First-principles data

Compound; Method; Remark; Thermochemical threshold Eth(0 K) [eV]
the gas-phase ion-pair formation e⁻ + NbOF → NbO⁺ + F⁻ + e⁻; ωB97M-V//ωB97X-D3(BJ); not checked against measurements; 9.50
gas-phase dissociative ionization e⁻ + GeCl2(NHMe2) → GeCl2⁺ + HNMe2 + 2 e⁻; B2GP-PLYP-D3(BJ)//ωB97X-D3(BJ); not checked against measurements; 11.29